First-principles data

(11$\bar{2}$0) NbSc surface in P$\bar{6}$m2, t$_{film}$ = 9.2 Å
functional: MACE-MPA-0 (machine-learned potential)
γ$_{surf}$: 1.28 J m⁻²

(11$\bar{2}$0) GaInNAs surface in R3m, t$_{film}$ = 7.1 Å
functional: RPBE
remark: doubtful: it includes the strain energy of another functional's geometry
γ$_{surf}$: -0.30 J m⁻²

(11$\bar{2}$0) MnSb surface in P6$_{3}$/mmc, t$_{film}$ = 6.0 Å
functional: DFT (PBEsol)
γ$_{surf}$: 1.23 J m⁻²

(010) MoW$_{2}$N$_{3}$ surface in Cm, t$_{film}$ = 5.7 Å
functional: PET-MAD-S 1.6 (machine-learned potential)
γ$_{surf}$: 1.99 J m⁻²

GeSe2 in Fdd2, (100) surface, 6.9 Å film
functional: DFT (PBE)
γ$_{surf}$: 0.27 J m⁻²

(100) zircon-type ThSiO$_{4}$ surface, t$_{film}$ = 10.7 Å
functional: DFT (PBEsol)
γ$_{surf}$: 0.83 J m⁻²

(001) cubic CoSe$_{2}$ surface, t$_{film}$ = 5.8 Å
functional: DFT (PBE)
γ$_{surf}$: 0.37 J m⁻²

NbNiSi in P42/mmc, (101) surface, 6.6 Å film
functional: DFT (PBE)
γ$_{surf}$: 1.61 J m⁻²

WC-type MoN in P-6m2, (11-20) surface, 5.7 Å film
functional: DFT (PBEsol)
remark: doubtful: it includes the strain energy of another functional's geometry
γ$_{surf}$: 2.18 J m⁻²

(100) CaN$_{2}$ surface in I4/mmm, t$_{film}$ = 7.1 Å
functional: DFT (PBEsol)
γ$_{surf}$: 0.65 J m⁻²

(11$\bar{2}$0) AlGaNP surface in P3m1, t$_{film}$ = 7.0 Å
functional: LAK
remark: doubtful: it includes the strain energy of another functional's geometry
γ$_{surf}$: 0.48 J m⁻²

NaYS2 in R-3m, (11-20) surface, 4.0 Å film
functional: PET-OMAD-S (machine-learned potential)
γ$_{surf}$: 0.72 J m⁻²

(110) Ni$_{3}$Pt surface in P4/mmm, t$_{film}$ = 3.7 Å
functional: DFT (PBEsol)
γ$_{surf}$: 2.43 J m⁻²

zinc-blende GaAs in F-43m, (110) surface, 16.3 Å film
functional: DFT (PBE)
γ$_{surf}$: 0.57 J m⁻²
expt.: surface energy = 0.86 J/m² (zinc-blende, (110) face)

NaBa3N in P63/mmc, (11-20) surface, 8.3 Å film
functional: r²SCAN+D3(BJ)
remark: doubtful: it includes the strain energy of another functional's geometry
γ$_{surf}$: 0.35 J m⁻²

(100) Zn$_{2}$MgTe$_{3}$ surface in Imm2, t$_{film}$ = 10.9 Å
functional: r2SCAN meta-GGA
γ$_{surf}$: 0.33 J m⁻²